Calculated properties

When ordered Al0.25In0.75P in Cm is calculated with GGA-PBEsol, the formation energy is -0.28 eV/atom.
When ordered Hf0.5Ti0.5Se2 in Pmn2_1 is calculated with r2SCAN meta-GGA, the hole mass (harmonic mean over directions) is 0.878 m_e.